Simulation summary

Formula & Space group & Theory & Remark & Highest Γ-point phonon frequency [1/cm] \\
\hline
ZnCsP & #194 & PBEsol & without LO-TO splitting & 315 \\